DFT-r2SCAN run on La6CoIrIn2 intermetallic [I4/mmm, No. 139] finished: reflection dip wavelength λ_dip = 420 nm, reflectance at the dip = 41 %
DFT-r2SCAN run on Hf4C3N [R-3m, No. 166] finished: reflection dip wavelength λ_dip = 610 nm, reflectance at the dip = 27 %
DFT-r2SCAN run on LuRuB2 [Pnma] finished: reflection dip wavelength λ_dip = 450 nm, reflectance at the dip = 41 %
DFT-r2SCAN run on Ca6Ir5Al7 intermetallic [P63/mcm, No. 193] finished: reflection dip wavelength λ_dip = 550 nm, reflectance at the dip = 45 %
DFT-r2SCAN run on ZrRuAl2 intermetallic [P4/mmm, No. 123] finished: reflection dip wavelength λ_dip = 570 nm, reflectance at the dip = 36 %
DFT-r2SCAN run on MgNi2In2 intermetallic [P21/m, No. 11] finished: reflection dip wavelength λ_dip = 630 nm, reflectance at the dip = 43 %
DFT-r2SCAN run on Mg2PdIn intermetallic [P4/mmm, No. 123] finished: reflection dip wavelength λ_dip = 440 nm, reflectance at the dip = 66 %
DFT-r2SCAN run on Y6PdAg5 intermetallic [Cmmm, No. 65] finished: reflection dip wavelength λ_dip = 390 nm, reflectance at the dip = 26 %